DFT results

Task: estimate the PBE result for the (001) surface of Fe2Co3 [I4/mmm] (14.2 Å film).
Answer: average nearest-neighbor distance 2.411 angstrom, film thickness measured between the outermost atomic centers 12.56 angstrom and closest atom–atom distance 2.369 angstrom